La(OH)2F (P21/m)
functional: r2SCAN shifted to the HSE06 gap
photon energy at which the direct absorption coefficient reaches 1 μm⁻¹: 6.34 eV
computed absorption onset relative to the band gap: 0.05 eV
photon energy at which the direct absorption coefficient reaches 10 μm⁻¹: 7.31 eV
direct absorption coefficient at 589 nm: 0.00 per μm
maximum theoretical PV efficiency for a 0.5-micrometer-thick absorber (direct absorption only): 0.0 %

Li2Ba3V2O7Cl4 (C2/m)
functional: r2SCAN shifted to the HSE06 gap
photon energy at which the direct absorption coefficient reaches 1 μm⁻¹: 4.77 eV
computed absorption onset relative to the band gap: 0.22 eV
photon energy at which the direct absorption coefficient reaches 10 μm⁻¹: 5.17 eV
direct absorption coefficient at 589 nm: 0.00 per μm
maximum theoretical PV efficiency for a 0.5-micrometer-thick absorber (direct absorption only): 0.0 %

monoclinic Mo1 Ni1 O6 Sr2 (No. 14)
functional: r2SCAN+U shifted to the HSE06 gap
photon energy at which the direct absorption coefficient reaches 1 μm⁻¹: 3.67 eV
computed absorption onset relative to the band gap: 0.15 eV
photon energy at which the direct absorption coefficient reaches 10 μm⁻¹: 3.81 eV
direct absorption coefficient at 589 nm: 0.00 per μm
maximum theoretical PV efficiency for a 0.5-micrometer-thick absorber (direct absorption only): 0.7 %

trigonal Ba2 F11 Mn2 Y1 (No. 145)
functional: r2SCAN+U shifted to the HSE06 gap
photon energy at which the direct absorption coefficient reaches 1 μm⁻¹: 5.93 eV
computed absorption onset relative to the band gap: 0.66 eV
photon energy at which the direct absorption coefficient reaches 10 μm⁻¹: 8.86 eV
direct absorption coefficient at 589 nm: 0.00 per μm
maximum theoretical PV efficiency for a 0.5-micrometer-thick absorber (direct absorption only): 0.0 %

Sr(HF2)2 (Fddd)
functional: r2SCAN shifted to the HSE06 gap
photon energy at which the direct absorption coefficient reaches 1 μm⁻¹: 10.05 eV
computed absorption onset relative to the band gap: 0.26 eV
photon energy at which the direct absorption coefficient reaches 10 μm⁻¹: 10.62 eV
direct absorption coefficient at 589 nm: 0.00 per μm
maximum theoretical PV efficiency for a 0.5-micrometer-thick absorber (direct absorption only): 0.0 %

monoclinic C2 Dy1 O6 Rb1 (No. 15)
functional: r2SCAN shifted to the HSE06 gap
remark: 4f levels left out
photon energy at which the direct absorption coefficient reaches 1 μm⁻¹: 6.97 eV
computed absorption onset relative to the band gap: 0.68 eV
photon energy at which the direct absorption coefficient reaches 10 μm⁻¹: 7.66 eV
direct absorption coefficient at 589 nm: 0.00 per μm
maximum theoretical PV efficiency for a 0.5-micrometer-thick absorber (direct absorption only): 0.0 %

trigonal Co1 O6 Te1 Y1 (No. 163)
functional: r2SCAN+U shifted to the HSE06 gap
photon energy at which the direct absorption coefficient reaches 1 μm⁻¹: 4.70 eV
computed absorption onset relative to the band gap: 0.07 eV
photon energy at which the direct absorption coefficient reaches 10 μm⁻¹: 4.88 eV
direct absorption coefficient at 589 nm: 0.00 per μm
maximum theoretical PV efficiency for a 0.5-micrometer-thick absorber (direct absorption only): 0.0 %

KMoO3F (P21/m)
functional: r2SCAN shifted to the HSE06 gap
photon energy at which the direct absorption coefficient reaches 1 μm⁻¹: 4.78 eV
computed absorption onset relative to the band gap: 0.01 eV
photon energy at which the direct absorption coefficient reaches 10 μm⁻¹: 4.86 eV
direct absorption coefficient at 589 nm: 0.00 per μm
maximum theoretical PV efficiency for a 0.5-micrometer-thick absorber (direct absorption only): 0.0 %